Computed values

Within DFT-HSE06, V_O near the orthorhombic HfO₂(100)/amorphous SiO₂ interface (at a depth of 4.5 Å inside the orthorhombic HfO₂, measured from interface 1, with 3 Hf nearest neighbours) (remark: one site in one model; this method missed its lab check) is found to have a vertical level above valence band of orthorhombic HfO2 (charge +1 to 0) of 5.22 eV, a relaxation energy after the vertical transition (charge +1 to 0) of 1.00 eV, a vertical level above valence band of orthorhombic HfO2 (charge 0 to +1) of 3.15 eV, a relaxation energy after the vertical transition (charge 0 to +1) of 1.07 eV and a mass-weighted displacement ΔQ between the charge states (+1/0) of 3.9 amu^½ Å.
Within rev-vdW-DF2, the band of the antisymmetric deformation of CH3 bonded to N (the lower in wavenumber of 2 such; 2 modes per cell) at the reacting site before the step NMe2* + H* → HNMe2 (earlier: HNMe2 dissociates at a bond to H) on pristine Rh(111) (computational cell 1.0 nm² in area) (remark: not checked against measurements) is found to have an infrared intensity (per cell, field normal to the surface) of 0.0 km/mol.
Within TASK, a near-interface C_O defect in a-Al₂O₃/In₂O₃(001) (bixbyite) (at a depth of 2.5 Å from interface 1 in bixbyite In₂O₃) (remark: one site in one model; a metastable level in HSE06; includes a wider rearrangement of the stack; the same calculation in HSE06 missed its lab check) is found to have a transition level above valence band of bixbyite In2O3 (+4/+3) of 2.63 eV and a transition level above valence band of bixbyite In2O3 (+3/+2) of 0.45 eV.
Cleavage fracture on a (100) plane decorated with Cr_Mo substitutional defects in Mo (Im3̄m) (2.52 Cr atoms/nm² (1 per 4 primitive surface cells), charge-neutral supercell, cleaved between atomic layers 1.58 Å apart) was studied in r²SCAN+rVV10 on r²SCAN geometries (remark: not checked against measurements; r2SCAN probably overstates the clean faces' magnetism), where its relaxed work of separation (both faces together) equals 7.08 J/m².
SiH₃N(CH₃)₂(ads) → SiH₂N(CH₃)₂(ads) + H(ads) on Si-terminated IrSi(011), axes b < a < c, at an F precoverage of 5.1 nm⁻² (slab area 1.57 × 10⁻¹⁴ cm² per cell) was studied in harmonic transition-state theory on rev-vdW-DF2 (remark: this method missed its lab check on clean surfaces' barriers; any barrier to entering the layer is left out; only an estimate, as no saddle converged; may be too fast, as any rise to the separated fragments isn't counted), where its log10 of the reaction probability per collision from the gas (300 °C, if the layer doesn't block it) equals 0.0.
Within HSE06-D3(BJ)//r²SCAN+rVV10, the ligand transfer F* + B(CH3)3 → CH3* + BF(CH3)2, which hands CH3 to a top Zr atom (originally bonded to 6 F) on β-ZrF₄(1̄11) surface (periodic surface cell, 1.80 nm² in area) (remark: not checked against measurements) is found to have an adsorption energy before reaction (negative if bound) of -0.36 eV, a reaction energy (from the separated reactants to the separated products) of 0.83 eV, a reaction energy (from the separated reactants to the adsorbed products, before desorption) of 0.45 eV and a desorption energy of the gaseous product of 0.38 eV.
Within DFT-r2SCAN, Al-site C at a c-type TSD in AlN (P6₃mc) (b = [0001], line direction [0001], lowest-energy core found, one defect every 10.0 Å along the line) is found to have a distance from C to its nearest atom (in the bulk, charge +1) of 1.57 Å and a Löwdin charge of C (in the bulk, charge +1) of 0.46 e.
Within DFT-r2SCAN, Ti segregant at the Ta-terminated Ir(111)/WC-type TaN(0001) coincidence interface (interfacial solute density of one atom per 1.02 nm², 16:13 surface cells in coincidence at 13.9°, TaN side strained by 2.7% and 2.7%) (remark: this method missed its lab check; an idealized interface, with no sites tried inside the TaN; the host has moments that may be an artifact; the conductor would break within itself first) is found to have a Rice-Wang change in the work of separation per solute atom (negative if embrittling) (solute on the TaN fracture surface) of 2.30 eV and a change in the work of separation per area (solute on the TaN fracture surface) of 0.36 J/m².